Task: estimate the DFT (PBE) result for the (110) surface of CuSnP2 [I-42d] (3.9 Å film).
Answer: surface energy 0.63 J/m²

Task: estimate the MACE-MPA-0+D3(BJ) (machine-learned potential) result for a neutral P interstitial in GaAlP2 [P3m1] (36-atom cell, from the pure elements).
Answer: formation energy 2.49 eV

Q: What does optB86b-vdW give for a neutral Mn vacancy (site 2 of 2) in MnSb2Se4 [P-1] (28-atom cell) (remark: not the ground state)?
A: The density of states within about 0.4 eV of the Fermi level is 0.253 states/eV per atom, the net spin moment of the cell is 13.01 μB and the largest spin moment on one atom is 4.027 μB.

Task: estimate the MACE-MPA-0 (machine-learned potential) result for the (110) face of ordered Zr$_{0.5}$Ti$_{0.5}$Cu [P4/mmm] (4.4 Å thick film).
Answer: surface energy 1.51 J/m²

Task: estimate the r2SCAN meta-GGA result for Ge substituting for Si (site 2 of 2) in R8 Si [R-3] (1 in 32).
Answer: lattice constant a 9.441 Å, lattice constant c 5.665 Å, mean distance from the doped site to its 4 nearest neighbours 2.431 Å and change in volume per atom 0.392 %

Q: What does PET-OMAD-S (machine-learned potential) give for a neutral vacant P site in ordered In$_{0.5}$Ga$_{0.5}$P$_{0.5}$As$_{0.5}$ [R3m] (28 atoms per supercell, pure elements as reference)?
A: The formation energy is 2.05 eV.

In experiments on bulk LiF (Fm-3m), the band gap is 13.7 eV (single crystal, direct).
Q: What does HSE06@PBE give for the (110) surface of LiF [Fm-3m] (4.3 Å film)?
A: The calculated smallest direct gap is 7.671 eV.

Task: estimate the DFT (PBE) result for neutral antisite Mg on the Au sublattice in CsCl-type MgAu (32 atoms per supercell).
Answer: density of states within about 0.4 eV of the Fermi level 0.295 states/eV per atom